Calculated properties

formula & system & functional & remark & result \\
\hline
(100)-(2×1) Si$_{0.5}$Ge$_{0.5}$ with one Cl on each dimer atom & etch step (*Ge)2GeCl2 → the surface without it + GeCl2(g) (GeCl2 leaving; once the site has reacted with 1 Cl2), at a site where one Ge atom starts bonded to Cl at 2.14, Cl at 2.25, Ge at 2.43, Ge at 2.53 Å, 1.22 nm² cell & transition-state theory on rev-vdW-DF2//r²SCAN+rVV10 & r2SCAN+rVV10 missed its lab check on barriers; a lower path may exist; includes the strain of a crowded layer; one random arrangement of the alloy & log₁₀ k at 25 °C (k in s⁻¹, from the initial state) 5.2; log₁₀ k at 250 °C (k in s⁻¹, from the initial state) 8.9; log₁₀ k at 600 °C (k in s⁻¹, from the initial state) 10.9 \\
α-cristobalite SiO2(101) with 4.9 single silanols per nm² & reaction Zn-O-H* + Hf(NMe2)4 → Zn-O-Hf(NMe2)3* + HNMe2 (next cycle's ligand exchange; following O-H* + ZnMe2 → O-ZnMe* + CH4 and then O-ZnMe* + H2O → O-Zn(OH)* + CH4; the grafted Zn is bonded to one O and one OH of the surface), 1.63 nm² cell & transition-state theory on rev-vdW-DF2//r²SCAN+rVV10 & r2SCAN+rVV10 missed its lab check on barriers; a barrierless path may exist; a lower path may exist; the products lie above the transition state & log10[k(100 °C)/s⁻¹], starting from the adsorbed state 8.8; log10[k(200 °C)/s⁻¹], starting from the adsorbed state 9.7; log10[k(300 °C)/s⁻¹], starting from the adsorbed state 10.3; log10[k(400 °C)/s⁻¹], starting from the adsorbed state 10.7 \\
Si(001)-(2×1):H surface, apart from the reacting sites & reaction SiH2* → Si* + H2(g) (elimination from an adsorbed fragment; the group's H leaves with one of its own H atoms) bridging the two atoms of one dimer (Si and Si), slab model with a 2.36 nm² lateral cell & transition-state theory on rev-vdW-DF2//r²SCAN+rVV10 & not checked against measurements; a higher saddle may lie on the way & decadic logarithm of the kinetic constant for passing over the barrier, k in s⁻¹, at 400 °C 1.3; decadic logarithm of the kinetic constant for passing over the barrier, k in s⁻¹, at 600 °C 4.3; decadic logarithm of the kinetic constant for passing over the barrier, k in s⁻¹, at 800 °C 6.1; decadic logarithm of the kinetic constant for passing over the barrier, k in s⁻¹, at 1000 °C 7.4 \\